r²SCAN predicts that a Ga atom (bonded to 5 O; 3.98 Å from the defect) at an O vacancy (charge +2; the missing O was bonded to 1 In and 2 Ga; nearest metals Ga at 1.8 Å, In at 1.9 Å, Ga at 2.9 Å, Ga at 3.2 Å and In at 3.7 Å) in amorphous In-Ga-O with In:Ga = 1:1 (remark: such values missed their lab check; a learned potential made the glass) has a quadrupole coupling C_Q of ⁷¹Ga of -22.1 MHz and a field-gradient asymmetry η of 0.07.
LAK on r2SCAN geometries gives a Ga atom (bonded to 4 O; 2.65 Å from the defect) at interstitial H (charge -1; as H on metal; nearest metals Ga at 1.5 Å, Zn at 2.2 Å, Ga at 2.7 Å, Ga at 3.2 Å and Zn at 3.7 Å) in amorphous Ga-Zn-O with Ga:Zn = 2:1 (remark: such values missed their lab check; a learned potential made the glass; usually not the lowest form at this charge) a quadrupole coupling C_Q of ⁷¹Ga of 14.7 MHz.
HSE06 on r2SCAN geometries predicts that a Ga atom (bonded to 4 O; 1.74 Å from the defect) at an O vacancy holding two H (charge 0; as two H on metals; the missing O was bonded to 3 Ga; nearest metals Ga at 1.7 Å, Ga at 1.9 Å, Ga at 2.0 Å, Ga at 3.2 Å and Zn at 3.2 Å) in amorphous Ga-Zn-O with Ga:Zn = 5:1 (remark: such values missed their lab check; a learned potential made the glass; includes a lasting rearrangement of the glass) has a quadrupole coupling C_Q of ⁷¹Ga of 16.0 MHz.
r²SCAN gives a Ga atom (bonded to 5 O; 3.52 Å from the defect) at interstitial H (charge -1; as H on metal; nearest metals In at 1.8 Å, Ga at 1.9 Å, Ga at 2.6 Å, In at 2.7 Å and Ga at 3.2 Å) in amorphous In-Ga-O with In:Ga = 1:2 (remark: such values missed their lab check; a learned potential made the glass; usually not the lowest form at this charge) a quadrupole coupling C_Q of ⁷¹Ga of -10.8 MHz and a field-gradient asymmetry η of 0.44.
r2SCAN with semicore states predicts that a Ga atom (bonded to 5 O at 1.83 to 2.06 Å) in amorphous indium gallium zinc oxide with an atomic ratio of In:Ga:Zn = 3:1:1 (defect-free quenched configuration #5) (remark: such values missed their lab check; a learned potential made the glass) has a quadrupole coupling C_Q of ⁷¹Ga of 22.9 MHz.
LAK on r2SCAN geometries gives a Ga atom (bonded to 5 O; 3.90 Å from the defect) at interstitial H (charge +1; as a hydroxyl; nearest metals Ga at 2.3 Å, Zn at 2.4 Å, Zn at 2.5 Å, Ga at 2.7 Å and Ga at 2.8 Å) in amorphous Ga-Zn-O with Ga:Zn = 1:1 (remark: such values missed their lab check; a learned potential made the glass) a quadrupole coupling C_Q of ⁷¹Ga of -14.1 MHz.
HSE06 on r2SCAN geometries predicts that a Ga atom (bonded to 5 O; 3.92 Å from the defect) at an O vacancy (charge 0; the missing O was bonded to 1 In and 2 Ga; nearest metals Ga at 1.4 Å, In at 1.7 Å, Ga at 2.6 Å, Ga at 3.5 Å and Ga at 3.5 Å) in amorphous In-Ga-O with In:Ga = 1:5 (remark: such values missed their lab check; a learned potential made the glass; includes a lasting rearrangement of the glass) has a quadrupole coupling C_Q of ⁷¹Ga of 17.0 MHz.
LAK on r2SCAN geometries predicts that a Ga atom (bonded to 4 O at 1.83 to 1.92 Å) in amorphous In-Ga oxide (In:Ga = 3:1) (defect-free, quenched sample 6) (remark: such values missed their lab check; a learned potential made the glass) has a quadrupole coupling C_Q of ⁷¹Ga of 15.7 MHz.
r2SCAN with semicore states predicts that a Ga atom (bonded to 4 O at 1.77 to 1.92 Å) in amorphous In-Ga-Zn oxide (In:Ga:Zn = 2:3:1) (defect-free, quenched sample 7) (remark: such values missed their lab check; a learned potential made the glass) has a quadrupole coupling C_Q of ⁷¹Ga of -28.6 MHz.
LAK on r2SCAN geometries gives a Ga atom (bonded to 4 O; 3.34 Å from the defect) at an O vacancy holding two H (charge 0; as two H on metals; the missing O was bonded to 3 Ga; nearest metals Ga at 1.6 Å, Ga at 2.0 Å, Ga at 2.1 Å, Ga at 3.0 Å and Ga at 3.6 Å) in Ga₂O₃ with an amorphous structure (remark: such values missed their lab check; a learned potential made the glass) a quadrupole coupling C_Q of ⁷¹Ga of -20.1 MHz.
LAK on r2SCAN geometries gives a Ga atom (bonded to 4 O; 2.76 Å from the defect) at an O vacancy holding one H (charge -1; as H on metal; the missing O was bonded to 1 In, 1 Ga and 1 Zn; nearest metals Zn at 2.2 Å, Ga at 2.2 Å, In at 2.5 Å, Ga at 2.8 Å and Zn at 3.1 Å) in amorphous In-Ga-Zn oxide (In:Ga:Zn = 1:4:1) (remark: such values missed their lab check; a learned potential made the glass; it may ionize in a larger cell; metals trap two of the electrons, and in HSE06 such forms are almost never as stable as charge +1) a quadrupole coupling C_Q of ⁷¹Ga of 16.9 MHz.
LAK on r2SCAN geometries gives a Ga atom (bonded to 5 O; 3.15 Å from the defect) at interstitial H (charge -1; as a hydroxyl; nearest metals Zn at 2.7 Å, Ga at 2.7 Å, Ga at 2.9 Å, In at 2.9 Å and Ga at 3.2 Å) in amorphous In-Ga-Zn oxide (In:Ga:Zn = 1:3:2) (remark: such values missed their lab check; a learned potential made the glass; metals trap two of the electrons, and in HSE06 such forms are almost never as stable as charge +1) a quadrupole coupling C_Q of ⁷¹Ga of 12.8 MHz.
HSE06 on r2SCAN geometries predicts that a Ga atom (neighbours O at 1.86, 1.90 and 1.93 Å; H at 1.54 Å; nearest metal Ga at 3.21 Å; 1.54 Å from the defect) at interstitial H (charge -1; as H on metal; nearest metals Ga at 1.5 Å, Ga at 2.6 Å, Ga at 2.8 Å, Ga at 3.4 Å and Zn at 3.4 Å) in amorphous indium gallium zinc oxide with an atomic ratio of In:Ga:Zn = 1:2:1 (remark: such values missed their lab check; a learned potential made the glass; usually not the lowest form at this charge; includes a lasting rearrangement of the glass) has a quadrupole coupling C_Q of ⁷¹Ga of -29.3 MHz and a field-gradient asymmetry η of 0.34.
LAK on r2SCAN geometries gives a Ga atom (bonded to 5 O at 1.91 to 1.99 Å) in amorphous Ga-Zn-O with Ga:Zn = 1:2 (defect-free quenched configuration #6) (remark: such values missed their lab check; a learned potential made the glass) a quadrupole coupling C_Q of ⁷¹Ga of 10.7 MHz.
r²SCAN predicts that a Ga atom (bonded to 4 O; 3.59 Å from the defect) at an O vacancy (charge +2; the missing O was bonded to 1 In, 1 Ga and 2 Zn; nearest metals Zn at 2.2 Å, Zn at 2.4 Å, Ga at 2.5 Å, In at 2.6 Å and Ga at 3.5 Å) in amorphous InGaZnO4 (remark: such values missed their lab check; a learned potential made the glass) has a quadrupole coupling C_Q of ⁷¹Ga of 16.6 MHz and a field-gradient asymmetry η of 0.42.
r2SCAN with semicore states predicts that a Ga atom (bonded to 5 O at 1.84 to 2.00 Å) in amorphous In-Ga-O with In:Ga = 2:1 (defect-free quenched configuration #7) (remark: such values missed their lab check; a learned potential made the glass) has a quadrupole coupling C_Q of ⁷¹Ga of 10.2 MHz.